Simulation summary

free-standing (011) slab of polar orthorhombic (Pca21) Hf0.5Zr0.5O2 with 8 cation layers, polar axis c, Hf and Zr in alternate planes, with 1 HF taken up on each face per 37 Å² cell / r2SCAN+rVV10 (remark: not checked against measurements; it may have no barrier to the lower form; only metastable) / mean bond length in cation layer 1 (counted from the polarization's positive face) 2.080 Å / mean bond length in cation layer 2 (counted from the polarization's positive face) 2.147 Å / mean bond length in cation layer 3 (counted from the polarization's positive face) 2.119 Å / mean bond length in cation layer 4 (counted from the polarization's positive face) 2.127 Å / mean bond length in cation layer 5 (counted from the polarization's positive face) 2.118 Å / mean bond length in cation layer 6 (counted from the polarization's positive face) 2.127 Å
free-standing (110) slab of polar orthorhombic (Pca21) ZrO2 with 4 cation layers, polar axis c, bare / r2SCAN+rVV10 (remark: not checked against measurements) / mean bond length in cation layer 1 (counted from the surface, mean of both faces) 2.074 Å / mean bond length in cation layer 2 (counted from the surface, mean of both faces) 2.138 Å